| formula | system | functional | remark | In 1s BE shift (initial state only) vs. mean In BE of the defect-free film [eV] | In 1s BE shift (initial state only, same atom, defective minus pristine) [eV] |
|---|---|---|---|---|---|
| amorphous InGaZnO4 | In atom (bonded to 5 O and 1 H; to 5 O without the defect; 2.06 Å from the defect) at an O vacancy holding two H (charge +2; as one H on metal and a hydroxyl; the missing O was bonded to 3 In; nearest metals In at 2.0 Å, In at 2.1 Å, In at 2.3 Å, Zn at 3.1 Å and In at 3.2 Å) | r2SCAN | not checked against measurements; a learned potential made the glass; without the cell's charged background, about 0.2 eV higher per unit of positive charge; with the core hole its sign may differ | 0.18 | -0.07 |